Simulation summary

Ta(NtBu)(NEt2)3 adsorbed on bare α-Al2O3(0001), 0.73 intact molecules per nm² by r2SCAN+rVV10 (remark: partly dissociated, with a bond stretched by over 18%) => shortest bond from adsorbate Ta to surface O 2.18 Å, shortest bond from adsorbate N to surface Al 1.88 Å, largest change in Ta-N bond length on adsorption 0.371 Å, largest change in C-N bond length on adsorption 0.037 Å, largest change in C-H bond length on adsorption 0.017 Å
TaCl$_5$ adsorbed on the α-cristobalite SiO$_2$ (101) surface with 2.4 OSiMe3 nm⁻² and 2.4 OH nm⁻², 0.61 intact molecules per nm² by r2SCAN+rVV10 (remark: distant slab atoms move, so it may depend on the cell's size; one of several forms of this termination) => shortest bond from adsorbate Ta to surface O 2.28 Å, shortest hydrogen bond (O-H···Cl, from the surface's H to the acceptor) 2.43 Å, largest change in Ta-Cl bond length on adsorption 0.090 Å
Ta(NtBu)(NEt2)3 adsorbed on bare Cu2O(111), coverage 0.81 per nm², intact by r2SCAN+rVV10 (remark: the surface is metastable, as it has a lower form) => shortest bond from adsorbate Ta to surface O 2.27 Å, shortest bond from adsorbate N to surface Cu 1.95 Å, shortest bond from adsorbate H to surface Cu 1.72 Å, largest change in Ta-N bond length on adsorption 0.233 Å, largest change in C-H bond length on adsorption 0.075 Å, largest change in C-N bond length on adsorption 0.039 Å
TaCl$_5$ over Ir(111) partly covered by a (2×2) O adlayer of one-quarter monolayer in fcc threefold hollows, 0.98 intact molecules per nm² by rev-vdW-DF2 (remark: at best metastable, as a reacted form is lower in r2SCAN+rVV10; a bond of the surface opens) => shortest bond from adsorbate Ta to surface O 1.83 Å